DFT results

HgBiI in C2/m
functional: r2SCAN+rVV10 shifted to the HSE06 gap
n (λ = 589 nm, E at 17° to a): 3.27
refractive index n along [010] at λ = 589 nm: 4.00
principal refractive index at 589 nm (axis inclined 11° to c): 4.49

InRh4Fe3 in P4/mmm
functional: r²SCAN
elastic stiffness constant C11: 316 GPa
elastic stiffness constant C12: 108 GPa
elastic stiffness constant C13: 174 GPa
elastic stiffness constant C33: 245 GPa
elastic stiffness constant C44: 103 GPa
elastic stiffness constant C66: 43.1 GPa

ZrMg2S4 in Cmcm
functional: r²SCAN
modulus of elasticity in shear: 43.9 GPa
Young's modulus: 111 GPa
ν: 0.27
crystal density: 3.38 g cm⁻³
bulk modulus under hydrostatic loading: 78.9 GPa
universal anisotropy index A^U: 0.38

C6H10Cl4N2Pt in P21/c
functional: r2SCAN+rVV10
energy above the convex hull: 264 meV per atom
crystal binding energy relative to isolated atoms: 4.17 eV per atom
crystal density: 2.50 g cm⁻³
E_form (SOC): -0.229 eV per atom

VSnS3 in Pnma
functional: r2SCAN+rVV10
EFG V_zz (Sn): 7.26 ×10²¹ V/m²
quadrupole asymmetry parameter for tin: 0.93
EFG V_zz (V): 2.43 ×10²¹ V/m²
quadrupole asymmetry parameter for vanadium: 0.29
absolute value of the nuclear quadrupole coupling constant of vanadium: 3.06 MHz
max. NQR freq. (V): 0.650 MHz

Ti4C2ON in R-3m
functional: r²SCAN
Ti 3d electron count per atom (filled states): 2.6
band center ε_3d − E_F of occupied Ti states: -3.77 eV
C 2p electron count per atom (filled states): 3.4
band center ε_2p − E_F of occupied C states: -3.96 eV
O 2p electron count per atom (filled states): 5.0
band center ε_2p − E_F of occupied O states: -6.91 eV

C10H8Cl4N2Re in Pc
functional: r2SCAN+rVV10
magnetic moment: 0.0 μB/atom

CoFeF4 in P21/c
functional: r2SCAN+U
average Co Bader charge: 1.56 e
average Fe Bader charge: 1.61 e
average F Bader charge: -0.79 e

AlAgGeSe4 in I-4
functional: r2SCAN+rVV10
mean atomic volume: 25 Å^3/atom

PuCuAcO6 in C2
functional: r2SCAN+U
magnitude of the spin contribution to the copper magnetic moment in the presence of SOC: 0.68 μB
magnitude of the spin contribution to the plutonium magnetic moment in the presence of SOC: 1.06 μB

UCs2Se3 in C2/m
functional: r2SCAN+rVV10 shifted to the HSE06 gap
n(589 nm, E ⊥ ab): 2.20
n (E ∥ a, λ = 589 nm): 2.33
refractive index n along [010] at λ = 589 nm: 2.34

In2HgTl2Cl6 in P-1
functional: r2SCAN+rVV10
energy above the convex hull: 42 meV per atom
crystal binding energy relative to isolated atoms: 2.84 eV per atom
crystal density: 5.80 g cm⁻³
E_form (SOC): -1.104 eV per atom

Ga16Co3Ho4 in P4/mmm
functional: r²SCAN
absorption cross section per particle volume (C_abs/V) for a small sphere immersed in water, 400 to 700 nm: 9.4 μm²/μm³
absorption cross section per particle volume (C_abs/V) for a small sphere immersed in water, 700 to 1350 nm: 3.3 μm²/μm³

PaCs2TeI5 in I4mm
functional: r2SCAN+rVV10
density of states effective mass for electrons: 26 m_e
N_C (300 K): 3.4e+21 per cm³
energy of the next conduction band above the lowest one: 0.10 eV
effective mass (holes): 1.3 m_e
effective hole mass for density of states calculations: 2.6 m_e
effective density of states at the valence band edge at 300 K: 1.1e+20 per cm³

Nb6TaZr in Amm2
functional: r²SCAN
bulk modulus: 162 GPa

UScS3 in Cmcm
functional: r²SCAN
average Sc Bader charge: 1.84 e
average U Bader charge: 1.96 e
average S Bader charge: -1.27 e